Ti3VN2 (space group Imma) was studied in r2SCAN, where its avg. distance from V to its 3 NNs equals 2.013 Å.